1. free-standing ZrO$_2$ slab (parent phase: polar orthorhombic Pca21, orientation: (010), cation layers: 6), polar axis c, with 2 H2O taken up on each face per 27 Å² cell: LDA on r²SCAN+rVV10 geometries (remark: not checked against measurements) energy relative to the bulk monoclinic (P21/c) phase and free H2O at 0 K -86.4 meV per cation, energy of the crystal that it was cut from relative to the bulk monoclinic (P21/c) phase 40.1 meV per cation
2. T-phase (P42/nmc) Hf$_{0.5}$Zr$_{0.5}$O$_2$ (101) film with 5 layers of metal ions and vacuum on both sides, indexed on a 3.6 × 3.6 × 5.2 Å cell, Hf and Zr in alternate planes, with 2 H2O taken up on each face per 45 Å² cell: r²SCAN on r²SCAN+rVV10 geometries (remark: not checked against measurements; it may have no barrier to the lower form; only metastable) energy relative to the bulk monoclinic (P21/c) phase and free H2O at 0 K 196.7 meV per cation
3. freestanding (-111)-oriented monoclinic HfO$_2$ (P21/c) thin film with a thickness of 5 cation layers, with 3 H2O taken up on each face per 44 Å² cell: PBEsol on r²SCAN+rVV10 geometries (remark: not checked against measurements) energy relative to the bulk monoclinic (P21/c) phase and free H2O at 0 K -55.0 meV per cation